With PBEsol, we obtain for wurtzite MgO (P63mc) (on the lattice of ZnO) an average electron effective mass of 0.34 m_e.